Computed values

According to r²SCAN, NbRh4Zn3 in P4/mmm has a Drude plasma energy ħΩ_p of 3.63 eV, a root mean square (RMS) electron velocity on the Fermi surface of 5.21 ×10⁵ m/s, a ρλ of 21.7 ×10⁻¹⁶ Ω m², a minimum plasma frequency of 3.46 eV, a ħω_p (max) of 3.96 eV and a resistivity × MFP along the best axis of 18.6 ×10⁻¹⁶ Ω m². According to r²SCAN, Sc4GaSe2S in P2/m has a Drude plasma energy ħΩ_p of 3.60 eV, a root mean square (RMS) electron velocity on the Fermi surface of 5.05 ×10⁵ m/s, a ρλ of 20.3 ×10⁻¹⁶ Ω m², a minimum plasma frequency of 3.24 eV, a ħω_p (max) of 3.78 eV and a resistivity × MFP along the best axis of 17.9 ×10⁻¹⁶ Ω m². At the r²SCAN level, Sr2Pb3 in P4/mbm shows a Drude plasma energy ħΩ_p of 3.90 eV, a root mean square (RMS) electron velocity on the Fermi surface of 6.39 ×10⁵ m/s, a ρλ of 22.1 ×10⁻¹⁶ Ω m², a minimum plasma frequency of 3.58 eV, a ħω_p (max) of 4.05 eV and a resistivity × MFP along the best axis of 21.6 ×10⁻¹⁶ Ω m². According to r²SCAN, HfPdGe in P2_1/m has a Drude plasma energy ħΩ_p of 1.72 eV, a root mean square (RMS) electron velocity on the Fermi surface of 2.97 ×10⁵ m/s, a ρλ of 52.7 ×10⁻¹⁶ Ω m², a minimum plasma frequency of 1.29 eV, a ħω_p (max) of 2.29 eV and a resistivity × MFP along the best axis of 32.6 ×10⁻¹⁶ Ω m². According to r²SCAN, MnNi12Sn3 in P4/mmm has a Drude plasma energy ħΩ_p of 2.71 eV, a root mean square (RMS) electron velocity on the Fermi surface of 2.23 ×10⁵ m/s, a ρλ of 19.5 ×10⁻¹⁶ Ω m², a minimum plasma frequency of 2.26 eV, a ħω_p (max) of 2.91 eV and a resistivity × MFP along the best axis of 17.1 ×10⁻¹⁶ Ω m². At the r²SCAN level, Hf2ZrNbN in P4/mmm shows a Drude plasma energy ħΩ_p of 4.62 eV, a root mean square (RMS) electron velocity on the Fermi surface of 5.19 ×10⁵ m/s, a ρλ of 12.0 ×10⁻¹⁶ Ω m², a minimum plasma frequency of 4.48 eV, a ħω_p (max) of 4.69 eV and a resistivity × MFP along the best axis of 11.8 ×10⁻¹⁶ Ω m². At the r²SCAN level, NiPt8Ga2 in C2/m shows a Drude plasma energy ħΩ_p of 3.62 eV, a root mean square (RMS) electron velocity on the Fermi surface of 3.17 ×10⁵ m/s, a ρλ of 14.1 ×10⁻¹⁶ Ω m², a minimum plasma frequency of 3.19 eV, a ħω_p (max) of 3.95 eV and a resistivity × MFP along the best axis of 12.3 ×10⁻¹⁶ Ω m². At the r²SCAN level, NbV2Rh in P42/mmc shows a Drude plasma energy ħΩ_p of 3.61 eV, a root mean square (RMS) electron velocity on the Fermi surface of 3.55 ×10⁵ m/s, a ρλ of 14.3 ×10⁻¹⁶ Ω m², a minimum plasma frequency of 3.54 eV, a ħω_p (max) of 3.73 eV and a resistivity × MFP along the best axis of 13.5 ×10⁻¹⁶ Ω m². At the r²SCAN level, PtAg4Au7 in P-1 shows a Drude plasma energy ħΩ_p of 6.43 eV, a root mean square (RMS) electron velocity on the Fermi surface of 10.6 ×10⁵ m/s, a ρλ of 13.2 ×10⁻¹⁶ Ω m², a minimum plasma frequency of 6.07 eV, a ħω_p (max) of 6.83 eV and a resistivity × MFP along the best axis of 11.8 ×10⁻¹⁶ Ω m². According to r²SCAN, CoGaAsO in P4/nmm has a Drude plasma energy ħΩ_p of 2.55 eV, a root mean square (RMS) electron velocity on the Fermi surface of 3.46 ×10⁵ m/s, a ρλ of 29.6 ×10⁻¹⁶ Ω m², a minimum plasma frequency of 1.35 eV, a ħω_p (max) of 2.98 eV and a resistivity × MFP along the best axis of 22.6 ×10⁻¹⁶ Ω m². According to r²SCAN, Ce3NdPm2N6 in C2/m has a Drude plasma energy ħΩ_p of 2.32 eV, a root mean square (RMS) electron velocity on the Fermi surface of 2.52 ×10⁵ m/s, a ρλ of 27.2 ×10⁻¹⁶ Ω m², a minimum plasma frequency of 1.88 eV, a ħω_p (max) of 2.54 eV and a resistivity × MFP along the best axis of 23.3 ×10⁻¹⁶ Ω m². At the r²SCAN level, La2Ag3Al4Sn in P-4m2 shows a Drude plasma energy ħΩ_p of 4.31 eV, a root mean square (RMS) electron velocity on the Fermi surface of 6.47 ×10⁵ m/s, a ρλ of 18.2 ×10⁻¹⁶ Ω m², a minimum plasma frequency of 2.95 eV, a ħω_p (max) of 4.85 eV and a resistivity × MFP along the best axis of 14.8 ×10⁻¹⁶ Ω m². According to r²SCAN, CaCuGe2 in Cmcm has a Drude plasma energy ħΩ_p of 4.87 eV, a root mean square (RMS) electron velocity on the Fermi surface of 7.87 ×10⁵ m/s, a ρλ of 17.6 ×10⁻¹⁶ Ω m², a minimum plasma frequency of 1.98 eV, a ħω_p (max) of 5.83 eV and a resistivity × MFP along the best axis of 12.6 ×10⁻¹⁶ Ω m². According to r²SCAN, spinel trinickel tetrasulfide has a Drude plasma energy ħΩ_p of 2.89 eV, a root mean square (RMS) electron velocity on the Fermi surface of 3.56 ×10⁵ m/s, a ρλ of 22.8 ×10⁻¹⁶ Ω m² and a degree of spin polarization of the current of 65 %. According to r²SCAN, W2MoCoB3 in Cmcm has a Drude plasma energy ħΩ_p of 3.09 eV, a root mean square (RMS) electron velocity on the Fermi surface of 2.91 ×10⁵ m/s, a ρλ of 17.0 ×10⁻¹⁶ Ω m², a minimum plasma frequency of 2.74 eV, a ħω_p (max) of 3.38 eV and a resistivity × MFP along the best axis of 14.2 ×10⁻¹⁶ Ω m². According to r²SCAN, ScCu8 in I4/mmm has a Drude plasma energy ħΩ_p of 5.14 eV, a root mean square (RMS) electron velocity on the Fermi surface of 5.97 ×10⁵ m/s, a ρλ of 11.7 ×10⁻¹⁶ Ω m², a minimum plasma frequency of 4.67 eV, a ħω_p (max) of 5.98 eV and a resistivity × MFP along the best axis of 9.09 ×10⁻¹⁶ Ω m². According to r²SCAN, LaCo2B2N in I4/mmm has a Drude plasma energy ħΩ_p of 2.76 eV, a root mean square (RMS) electron velocity on the Fermi surface of 3.96 ×10⁵ m/s, a ρλ of 28.1 ×10⁻¹⁶ Ω m², a minimum plasma frequency of 2.54 eV, a ħω_p (max) of 3.17 eV and a resistivity × MFP along the best axis of 24.8 ×10⁻¹⁶ Ω m². At the r²SCAN level, Ni5SbAs in P4/mmm shows a Drude plasma energy ħΩ_p of 4.40 eV, a root mean square (RMS) electron velocity on the Fermi surface of 3.51 ×10⁵ m/s, a ρλ of 9.99 ×10⁻¹⁶ Ω m², a minimum plasma frequency of 4.23 eV, a ħω_p (max) of 4.48 eV and a resistivity × MFP along the best axis of 9.26 ×10⁻¹⁶ Ω m². According to r²SCAN, Mg3Pd7P2 in Cmmm has a Drude plasma energy ħΩ_p of 3.84 eV, a root mean square (RMS) electron velocity on the Fermi surface of 5.12 ×10⁵ m/s, a ρλ of 18.9 ×10⁻¹⁶ Ω m², a minimum plasma frequency of 3.63 eV, a ħω_p (max) of 4.01 eV and a resistivity × MFP along the best axis of 17.1 ×10⁻¹⁶ Ω m². At the r²SCAN level, V2Rh2Pd in P4/mbm shows a Drude plasma energy ħΩ_p of 2.86 eV, a root mean square (RMS) electron velocity on the Fermi surface of 2.60 ×10⁵ m/s, a ρλ of 18.0 ×10⁻¹⁶ Ω m², a minimum plasma frequency of 2.10 eV, a ħω_p (max) of 3.98 eV and a resistivity × MFP along the best axis of 9.49 ×10⁻¹⁶ Ω m². At the r²SCAN level, ordered ZnGa0.5Al0.5 in P4/mmm shows a Drude plasma energy ħΩ_p of 11.75 eV, a root mean square (RMS) electron velocity on the Fermi surface of 16.7 ×10⁵ m/s, a ρλ of 6.14 ×10⁻¹⁶ Ω m², a minimum plasma frequency of 11.29 eV, a ħω_p (max) of 11.98 eV and a resistivity × MFP along the best axis of 5.93 ×10⁻¹⁶ Ω m². At the r2SCAN+rVV10 level, LaPtSb in P63/mmc shows a Drude plasma energy ħΩ_p of 1.85 eV, a root mean square (RMS) electron velocity on the Fermi surface of 3.58 ×10⁵ m/s, a ρλ of 60.2 ×10⁻¹⁶ Ω m², a minimum plasma frequency of 1.13 eV, a ħω_p (max) of 2.12 eV and a resistivity × MFP along the best axis of 47.7 ×10⁻¹⁶ Ω m². According to r²SCAN, Sr2F5 in Ibam has a Drude plasma energy ħΩ_p of 2.18 eV, a root mean square (RMS) electron velocity on the Fermi surface of 5.19 ×10⁵ m/s, a ρλ of 53.9 ×10⁻¹⁶ Ω m², a minimum plasma frequency of 0.09 eV, a ħω_p (max) of 3.76 eV and a resistivity × MFP along the best axis of 18.0 ×10⁻¹⁶ Ω m². According to r²SCAN, BaCu2 in I4_1/amd has a Drude plasma energy ħΩ_p of 3.34 eV, a root mean square (RMS) electron velocity on the Fermi surface of 4.70 ×10⁵ m/s, a ρλ of 22.7 ×10⁻¹⁶ Ω m², a minimum plasma frequency of 3.18 eV, a ħω_p (max) of 3.63 eV and a resistivity × MFP along the best axis of 18.1 ×10⁻¹⁶ Ω m². At the r²SCAN level, Dy5Si3C in P6_3/mcm shows a Drude plasma energy ħΩ_p of 1.99 eV, a root mean square (RMS) electron velocity on the Fermi surface of 2.10 ×10⁵ m/s, a ρλ of 29.4 ×10⁻¹⁶ Ω m², a minimum plasma frequency of 1.19 eV, a ħω_p (max) of 3.00 eV and a resistivity × MFP along the best axis of 14.6 ×10⁻¹⁶ Ω m². At the r²SCAN level, La2Ru3Sn5 in Ibam shows a Drude plasma energy ħΩ_p of 1.38 eV, a root mean square (RMS) electron velocity on the Fermi surface of 2.89 ×10⁵ m/s, a ρλ of 81.5 ×10⁻¹⁶ Ω m², a minimum plasma frequency of 0.97 eV, a ħω_p (max) of 1.76 eV and a resistivity × MFP along the best axis of 55.6 ×10⁻¹⁶ Ω m². At the r²SCAN level, Hf4CoCu3 in Pmm2 shows a Drude plasma energy ħΩ_p of 2.42 eV, a root mean square (RMS) electron velocity on the Fermi surface of 2.33 ×10⁵ m/s, a ρλ of 21.8 ×10⁻¹⁶ Ω m², a minimum plasma frequency of 1.91 eV, a ħω_p (max) of 3.08 eV and a resistivity × MFP along the best axis of 15.0 ×10⁻¹⁶ Ω m². According to r²SCAN, LaMg8Ag4 in I4/mmm has a Drude plasma energy ħΩ_p of 4.20 eV, a root mean square (RMS) electron velocity on the Fermi surface of 5.06 ×10⁵ m/s, a ρλ of 15.7 ×10⁻¹⁶ Ω m², a minimum plasma frequency of 3.99 eV, a ħω_p (max) of 4.58 eV and a resistivity × MFP along the best axis of 14.7 ×10⁻¹⁶ Ω m². At the r²SCAN level, CoRh5Ga4 in P4/mmm shows a Drude plasma energy ħΩ_p of 2.90 eV, a root mean square (RMS) electron velocity on the Fermi surface of 4.28 ×10⁵ m/s, a ρλ of 28.7 ×10⁻¹⁶ Ω m², a minimum plasma frequency of 2.08 eV, a ħω_p (max) of 3.24 eV and a resistivity × MFP along the best axis of 24.5 ×10⁻¹⁶ Ω m². According to r²SCAN, ordered Ba0.5Sr0.5Mg0.5Zn0.5 in P4mm has a Drude plasma energy ħΩ_p of 3.48 eV, a root mean square (RMS) electron velocity on the Fermi surface of 4.85 ×10⁵ m/s, a ρλ of 21.2 ×10⁻¹⁶ Ω m², a minimum plasma frequency of 2.63 eV, a ħω_p (max) of 3.84 eV and a resistivity × MFP along the best axis of 18.3 ×10⁻¹⁶ Ω m². According to r²SCAN, MnRuP in Pnma has a Drude plasma energy ħΩ_p of 0.38 eV, a root mean square (RMS) electron velocity on the Fermi surface of 1.56 ×10⁵ m/s, a ρλ of 600 ×10⁻¹⁶ Ω m², a minimum plasma frequency of 0.25 eV, a ħω_p (max) of 0.44 eV and a resistivity × MFP along the best axis of 467 ×10⁻¹⁶ Ω m². At the r²SCAN level, Ca3Au8In in R3m shows a Drude plasma energy ħΩ_p of 3.52 eV, a root mean square (RMS) electron velocity on the Fermi surface of 4.86 ×10⁵ m/s, a ρλ of 21.0 ×10⁻¹⁶ Ω m², a minimum plasma frequency of 3.35 eV, a ħω_p (max) of 3.85 eV and a resistivity × MFP along the best axis of 17.8 ×10⁻¹⁶ Ω m².